crystal; space group; method; result; experiment
trilithium bismuthide; P6₃/mmc; r²SCAN+rVV10; "mass density 4.58 g/cm^3; cohesive energy Ec 2.47 eV atom⁻¹"; Li3Bi (cubic, Fm-3m): density = 5.03 g/cm³ (X-ray)
Ca₃DyAlTi₃O₁₂; Pc; B3LYP; "mass density 4.83 g/cm^3; energy relative to the most stable decomposition products 31 meV per atom"; -
BaPd₃Si₅; P2₁/m; r²SCAN; "mass density 5.69 g/cm^3; energy relative to the most stable decomposition products 42 meV per atom; cohesive energy Ec 4.69 eV atom⁻¹; density of states at the Fermi level 0.24 per eV per atom"; -
Hf₂MoO₇; P2₁; r²SCAN+rVV10; "mass density 7.97 g/cm^3; cohesive energy Ec 7.04 eV atom⁻¹"; -